With r²SCAN, we obtain for a (120)-oriented surface of Ti₃BO (No. 31) a surface energy γ of 2.58 J m⁻². With RPBE, we obtain for a (001)-oriented surface of Ni₅V (No. 10) (remark: on (001), next to Ni) a RPBE activation energy for CO₂ dissociation from the gas phase of 1.23 eV, a DFT-RPBE transition state energy for dissociative chemisorption of CO₂ of 1.23 eV and a RPBE dissociative adsorption energy of CO₂ (adjacent fragments) of 0.51 eV. Calculations on HfRh (Pm-3m) with r²SCAN yield a transport spin polarization (negative if minority spins dominate) of 0.00 %, a minimum directional plasma frequency of 7.14 eV, a highest Drude plasma frequency along any direction of 7.14 eV, a resistivity–mean free path product of 6.2 10⁻¹⁶ Ω m², a ρλ figure of merit along the optimum axis of 6.2 10⁻¹⁶ Ω m² and a resistivity × electron MFP, worst axis of 6.2 10⁻¹⁶ Ω m². Calculations on Rb₃Ba₅TiNb₂VO₁₇ (No. 1) with r²SCAN yield a B_0 of 52 GPa. With r²SCAN, we obtain for La₂BaO₄ (No. 11) a shear modulus of 22 GPa and a Young's modulus E of 59 GPa. Calculations on BaPdCl6 (R-3) with r²SCAN yield a shear modulus of 13 GPa and a Young's modulus E of 33 GPa. Calculations on CuNi₃Dy₃ (No. 63) with r²SCAN yield an E_form of -0.40 eV atom⁻¹. With r²SCAN, we obtain for the (100) surface of AgTiRuO6 (Cmmm) an E_vac − E_F of 6.92 eV.